First-principles data

- tetragonal Sc2RuPd (space group P4/mmm): RPA@PBEsol (remark: doubtful: it includes the strain energy of another functional's geometry) formation energy per atom -0.82 eV per atom